DFT results

CrPS3 [C2/m] / rev-vdW-DF2 / volume 18.5 Å³/atom
Al$_3$FeZr$_2$ [P6$_3$/mmc] / PBEsol+DMFT (remark: not the ground state) / largest lasting moment of a d shell in the paramagnet 0.815 μB / largest instantaneous moment of a d shell 1.945 μB / mass enhancement of the quasiparticles 1.328
ordered SnSe$_{1.5}$Te$_{0.5}$ [P-6m2] / HSE06 (remark: doubtful: it includes the strain energy of another functional's geometry) / energy of formation -0.03 eV/atom
Cd3HgS2Se2 [R3m], +1.6% biaxial strain in the (11-20) plane / r²SCAN / energy relative to the unstrained cell 3.288 meV/atom / mean in-plane stress, positive in tension 1.314 GPa